| crystal | symmetry | case | method | remark | result |
|---|---|---|---|---|---|
| wurtzite AlN with In on 8.33% of the cation sites and Gd on 8.33% of the cation sites | - | stress-free, one quasi-random Al40In4Gd4N48 cell, uniform polarization reversal through the layered hexagonal structure | PBEsol | not checked against measurements | switching barrier 238.4 meV per formula unit; energy of the reversed state relative to the start, with the dopants left in place 4.3 meV per formula unit; spontaneous polarization (half the charge switched along c) 124.9 μC/cm² |
| wurtzite AlN | P63mc | Ti on Al's site next to interstitial H, net spin 0 μB at charge +2 and 1 μB at charge +1, in a metastable form at charge +1 | r2SCAN | one charge is never the lowest (negative U); the pair isn't bound at some charges; such barriers missed their lab check, and real ones can be far lower | Marcus capture barrier (electron capture at charge +2) 0.59 eV; classical capture barrier from the configuration-coordinate curves (hole capture at charge +1) 1.29 eV; Marcus capture barrier (hole capture at charge +1) 1.16 eV |
| reaction COOH* → CO2* + H* on Al-terminated D023-ZrAl3(110) | - | - | optB88-vdW//rev-vdW-DF2 | the same calculation in rev-vdW-DF2 missed its lab check | activation barrier from the adsorbed reactant 1.26 eV |
| amorphous In-Ga-Zn-O (In:Ga:Zn = 2:3:1) | - | O atom (bonded to 1 In and 2 Ga; 2.49 Å from the defect) at an O vacancy holding one H (charge -1; as H on metal; the missing O was bonded to 2 In and 1 Ga; nearest metals In at 1.6 Å, Ga at 2.4 Å, In at 2.4 Å, Ga at 2.8 Å and Zn at 3.1 Å) | r2SCAN | such values missed their lab check; a learned potential made the glass; metals trap two of the electrons, and in HSE06 such forms are almost never as stable as charge +1 | quadrupole coupling C_Q of ¹⁷O 4.89 MHz; field-gradient asymmetry η 0.73 |
| reaction Si2Cl6* → SiCl2SiCl3* + Cl* on Si-terminated tetragonal MoSi2(112) precovered with 3.0 (Cp) per nm² | - | slab area 1.65 × 10⁻¹⁴ cm² per cell | rev-vdW-DF2 | this method missed its lab check on clean surfaces' barriers; the layer rearranges into a higher form than its reference, and a lower one may exist; the search may have missed a lower arrangement of the layer | activation barrier from the adsorbed reactant 1.00 eV; energy of the transition state relative to the gas-phase reactant 0.39 eV |
| monoclinic HfO2 | P21/c | S on O's site next to Ti on Hf's site, charge +1, spin 1/2, on the O site with 3 Hf at a mean 2.08 Å, about C1 symmetry, nucleus: Hf with 6 O at 2.07 to 2.19 Å and 1 S at 2.49 Å, 2.49 Å from the atom with the most spin | r2SCAN on HSE06 geometries | this charge is never the stable one | net spin on the atom (in its Voronoi cell) -0.002 electrons |
| freestanding (100)-oriented nonpolar Pbcn ZrO2 thin film with a thickness of 6 cation layers | - | indexed with a = 5.0 Å, b = 5.6 Å, c = 5.2 Å, 1 × (O → NH) per 29 Å² on each surface | LDA on r2SCAN+rVV10 geometries | not checked against measurements; the Pbcn crystal isn't quite a minimum; it may have no barrier to the lower form; only metastable | surface energy (mean of both faces, relative to the crystal and free NH3 and H2O at 0 K) 2.59 J/m2; energy relative to the bulk monoclinic (P21/c) phase and free NH3 and H2O at 0 K 983.0 meV per cation |
| NH3* + Cl* → NH2* + HCl* on RuAl(110) (Al/Ru termination) | - | - | RPBE//rev-vdW-DF2 | - | activation barrier from the separately adsorbed reactants 1.64 eV |
| PtAl2 | Fm-3m | fluorite-type structure, under a constant hydrostatic pressure of 8 GPa, in tension along [100], other stresses relaxed, stress and strain counted from the hydrostatic state | PBEsol | past the first instability in r2SCAN | true tensile stress (at 55% tensile strain) 46.0 GPa; true tensile stress (at 57.5% tensile strain) 45.9 GPa; true tensile stress (at 60% tensile strain) 45.6 GPa; true tensile stress (at 62.5% tensile strain) 44.6 GPa |
| Al2O3-covered GaN(0001) | - | N atom (bonded to 1 N at 1.26 Å and 2 Ga at 2.01 to 2.11 Å; 1.6 Å from the defect's centre; 4.6 Å into the GaN from the interface at the Ga face (0001) of GaN) at a Ga vacancy (charge +3; 6.1 Å into the GaN from the interface at the Ga face (0001) of GaN) in a stack | PBEsol ΔSCF on HSE06 geometries | atoms' shifts narrowly missed their lab check; one small model of the interface; the glass has partly ordered; atoms move off their sites | core-level N 1s binding-energy shift (relative to the same atom without the defect) 2.45 eV; initial-state part of the N 1s shift (relative to the same atom without the defect) 2.74 eV; final-state (screening) part of the N 1s shift (relative to the same atom without the defect) -0.29 eV |
| SiH2Cl2* → SiH2Cl* + Cl* on the Si-terminated Mo3Si(110) surface with 3.7 PF3/nm² preadsorbed | - | slab area 1.35 × 10⁻¹⁴ cm² per cell | rev-vdW-DF2 | not checked against measurements; the layer rearranges into a higher form than its reference, and a lower one may exist; an adsorbed state may be short-lived | reaction energy (each species adsorbed separately) -0.25 eV |
| tetragonal HfO2:Ca,W (P42/nmc, 6.25% Ca and 6.25% W relative to all cations) | - | relaxed lattice parameters and positions (zero stress), one Hf28Ca2W2O64 SQS, no configurational averaging | LDA | not checked against measurements; the tetragonal cell is distorted, and is tetragonal only on average | shortest edge of the pseudocubic cell 5.029 Å; middle edge of the pseudocubic cell 5.055 Å; longest edge of the pseudocubic cell 5.096 Å |
| ZnTe (space group F-43m) doped with Na to 1.1×10²¹ cm⁻³ (6.25% substitution of Zn) | - | periodically arranged neutral impurities, cell dimensions from r2SCAN+rVV10 for the undoped crystal, no spin-orbit interaction | r2SCAN | not checked against measurements | Fermi level below the valence band edge (undoped host with as many holes in jellium) 0.250 eV |
| aqueous [Sb(H3SiO4)(OH)5]⁻ | - | octahedral, singlet, ligand bound by 1 O, protonated at O ×3; ligand, in any protonation state: silicate | ωB97M-V/SMD//B3LYP-D4 with 12 explicit outer waters | - | total intrinsic atomic orbital charge on the outer waters -0.15 e |
| diamond-cubic germanium | - | oxygen interstitial adjacent to substitutional sulfur, at the measured lattice, charge +1, spin 1/2, about C1 symmetry, nucleus: Ge with 4 Ge at 2.44 to 2.45 Å, 6.11 Å from the atom with the most spin | HSE06 | - | net spin on the atom (in its Voronoi cell) 0.021 electrons; net s spin on the atom (in its PAW sphere) 0.004 electrons; net p spin on the atom (in its PAW sphere) 0.008 electrons |
| amorphous In-Ga-Zn-O (In:Ga:Zn = 1:4:1) | - | O atom (bonded to 2 Ga and 1 Zn; 3.91 Å from the defect) at interstitial H (charge +1; as a hydroxyl; nearest metals Ga at 2.3 Å, Ga at 2.4 Å, Ga at 2.7 Å, Ga at 3.0 Å and Ga at 3.0 Å) | r2SCAN | such values missed their lab check; a learned potential made the glass | quadrupole coupling C_Q of ¹⁷O 4.37 MHz; field-gradient asymmetry η 0.82 |
| the product complex of the gas-phase ligand exchange GaF3 + In(CH3)3 → Ga(CH3)F2 + In(CH3)2F | - | singlet | ωB97X-D3(BJ) | - | entropy at 298 K and 1 bar relative to the separated reactants -169.8 J/(mol K); F-In distance (additional bond between the two reactants) 2.21 Å; F-In Mayer bond order (additional bond between the two reactants) 0.29; total Hirshfeld charge on the first reactant's atoms -0.30 e |
| substitutional oxygen on the carbon site in the vicinity of the polar-face 4H-SiC/SiO2 interface | - | 6.2 Å from interface 2 toward the 4H-SiC bulk, C face (000-1) of 4H-SiC in contact with SiO2, Si-coordinated site, CN = 4 | HSE06 | one site in one model; this method missed its lab check | effective correlation energy U (charge +1) 0.30 eV |
| aqueous cleavage of the Si-N bond of SiCl(OH)2-NHSiH3 (a cluster model of nitride with leftover Cl) by F⁻ with NH4⁺ | - | associative reaction path, 1 M etchant as a preformed complex, 3 added explicit waters | ωB97M-V/SMD//B3LYP-D4 | this method missed its lab check; ωB97M-V's Si-N barriers are far below those from measured etch rates | Gibbs energy barrier at 25 °C (largest rise from the reactants or any minimum reached first) 66.1 kJ/mol; log10 of the Eyring rate per bond in s⁻¹ (25 °C, 1 mol/L of preassociated etchant) 1.2 |
| α-cristobalite SiO2(101) with 4.9 single silanols per nm² | - | O atom (bonded to C and Al; accepting an H bond from O; one of 2 alike) of intact adsorbed Al(OEt)3, coverage 0.61 per nm² | PBEsol ΔSCF on r2SCAN+rVV10 geometries | not checked against measurements | core-level O 1s binding-energy shift (relative to O bonded to C and Al in gaseous Al(OEt)3) -0.44 eV |
| InGaZnO4 (amorphous, low density, 5.24 g/cm³) | - | H atom (neighbours In at 1.75 Å (which has 4 O); nearest O at 2.51 and 2.61 Å) at an O vacancy holding one H (charge -1; as H on metal; the missing O was bonded to 1 In, 1 Ga and 1 Zn; nearest metals Ga at 1.5 Å, Zn at 1.7 Å, In at 2.3 Å, Zn at 3.0 Å and Zn at 3.3 Å) | r2SCAN | such values missed their lab check, which had only other elements; a learned potential made the glass; it may ionize in a larger cell; metals trap two of the electrons, and in HSE06 such forms are almost never as stable as charge +1 | quadrupole coupling C_Q of ²H 0.056 MHz; field-gradient asymmetry η 0.12 |
| HfZrO4 | Cmmm | Re on Zr's site | HSE06 | - | highest stable charge 3 e; lowest stable charge -2 e |
| WBr5 adsorbed on Si-terminated tetragonal WSi2(112) precovered with 5.6 I per nm² | - | 1.24 nm² cell | r2SCAN+rVV10//rev-vdW-DF2 | the same calculation in rev-vdW-DF2 missed its lab check on clean surfaces; the surface itself rearranges; the layer has a lower arrangement that the search missed; may include a further rebuilding of the surface | adsorption energy (negative if bound) -0.64 eV |
| antipolar orthorhombic (Pbca) ZrO2 doped with 3.12 cat.% Be, charge-compensated by oxygen vacancies on 1.56% of the O sites | - | in-plane cell vectors of the polar phase's (001) plane scaled by -2% biaxial strain, own orientation of lowest energy, one special quasi-random Zr31BeO63 cell | r2SCAN+rVV10 | - | mean Bader charge of Be 1.76 e; mean Bader charge of Zr 2.69 e; mean Bader charge of O -1.35 e |
| the reaction NH3* → NH2* + H* on Rh(211) precovered with 1.7 (Cp) per nm² | - | 1.78 nm² cell | RPBE//rev-vdW-DF2 | the search may have missed a lower arrangement of the layer; any barrier to entering the layer is left out | energy of the transition state relative to the gas-phase reactant 0.43 eV |
| cubic gallium(III) arsenide (GaAs) | F-43m | nickel interstitial at the Ga-core Lomer edge dislocation, Burgers vector 1/2⟨110⟩, line along ⟨110⟩, glide plane (001), core structure: 5/7 ring, one defect per 16.0 Å of line | r2SCAN | the crystal between the cell's cores is strongly sheared | distance from Ni to its nearest atom (at the core, charge +1) 2.31 Å; Löwdin charge of Ni (at the core, charge +1) 0.64 e; Hirshfeld moment of Ni (at the core, charge +1) 0.49 μB; distance of its best site from the core's centre (charge +1) 2.4 Å; excess Voronoi volume of its best site in the clean core (charge +1) 2.2 % |
| aluminum-assisted abstraction MoO2Br2* + Al* → MoO2Br* + AlBr* on Mo(321) precovered with 5.4 Al per nm² | - | slab area 1.11 × 10⁻¹⁴ cm² per cell | optB88-vdW//rev-vdW-DF2 | the same calculation in rev-vdW-DF2 missed its lab check on clean surfaces' barriers | energy of the transition state less that on the clean surface, both relative to the gas 1.10 eV |
| amorphous In-Ga-Zn-O (In:Ga:Zn = 2:1:2) | - | O atom (bonded to 2 In, 1 Ga and 1 Zn; 3.61 Å from the defect) at interstitial H (charge +1; as a hydroxyl; nearest metals In at 2.6 Å, Zn at 2.7 Å, In at 2.7 Å, Ga at 2.7 Å and In at 3.0 Å) | r2SCAN | not checked against measurements; a learned potential made the glass; without the cell's charged background, about 0.2 eV higher per unit of positive charge; with the core hole its sign may differ | initial-state O 1s binding-energy shift (relative to its element's mean in the defect-free film) 0.09 eV; initial-state O 1s binding-energy shift (relative to the same atom without the defect) 0.07 eV |
| tetragonal strontium titanium oxide | - | manganese incorporated on the titanium sublattice, charge -2, spin 5/2, about Ci symmetry, nucleus: Mn with 6 O at 2.08 to 2.09 Å, part of the defect and with the most spin | HSE06 | transition-metal guests' couplings missed their lab check; some of the distortion may be the host's own; the orbital term is left out, and may be large | isotropic ⁵⁵Mn hyperfine coupling a -157 MHz; axial ⁵⁵Mn hyperfine coupling b (A∥ = a + 2b) 0.29 MHz |
| Co dopant at the coincidence-site-lattice interface between Ir(111) and two stacked graphene sheets | - | one solute per 0.83 nm² of interface, 13:16 surface-cell match, rotation angle 13.9°, graphene under -0.5% and -0.5% in-plane strain | RPBE+D4 | the same calculation in r2SCAN missed its lab check; an idealized interface, with no sites tried inside the graphene | Rice-Wang change in the work of separation per solute atom (negative if embrittling) (solute on the graphene fracture surface) 4.65 eV |
| Si on Al's site near the interface of Al2O3 on Si(001) | - | 1.6 Å into the amorphous Al2O3 from interface 2, the lower (001) face of Si against Al2O3, at a site bonded to 4 O, Fermi level at the VBM of Si, against Si and fcc Al | HSE06 | one site in one model; a hybrid's energy for a metal is a doubtful reference; not checked against measurements | formation energy (charge +1) 0.45 eV; formation energy (charge -1) 3.55 eV |
| β-Si3N4(10-10) with 4.5 NH2 and 4.5 NH per nm², after adsorbing 0.8 HCl per nm² | - | 1.32 nm² cell | r2SCAN+rVV10 | - | mean Bader charge (added H bonded to 1 N) 0.48 e; mean H-N bond length (added H bonded to 1 N) 1.033 Å |